- CdHg2Te3 in Cmc21: SevenNet-l3i5 (machine-learned potential) bulk modulus 34 GPa
- HfSn4S3Se7 in P3m1: rVV10 bulk modulus 35 GPa
- BiSbAlS4Cl in Cm: SevenNet-l3i5+D3(BJ) (machine-learned potential) bulk modulus 39 GPa
- CaLi4P2 in R-3m: MACE-MPA-0 (machine-learned potential) bulk modulus 47 GPa
- KLiCdS2 in I-4m2: GGA-PBEsol bulk modulus 27 GPa
- CaB2S4 in Cccm: SevenNet-0 (machine-learned potential) bulk modulus 41 GPa
- ScSn2TaO6 in Amm2: r²SCAN bulk modulus 108 GPa
- Ba3CaAg4Sn4 in C2: MACE-MPA-0 (machine-learned potential) bulk modulus 33 GPa
- Ta2WTiC4 in Amm2: GGA-PBEsol bulk modulus 293 GPa
- MgNi2O3 in C2/m: r²SCAN bulk modulus 199 GPa
- In2Ga4As3Sb3 in P3m1: PET-OMat-S (machine-learned potential) bulk modulus 47 GPa
- Mg4N2BrI in R-3m: PET-MAD-S 1.6 (machine-learned potential) bulk modulus 73 GPa